B2 Mn1 Ta2 (P4/mbm, #127); r2SCAN; smallest boron–boron separation d_min 1.86 Å; d_NN(Mn–B) 2.35 Å; d_NN(Ta–B) 2.38 Å